{"formula": "diffusion of the substitutional P–V_Al complex along the [1-10]-axis Σ3 (112) symmetric tilt grain boundary of IrAl (CsCl type)", "xc": "RPBE", "remark": "not checked against measurements", "segregation energy referenced to the identical defect in bulk IrAl (negative values favor segregation) [eV]": -0.78}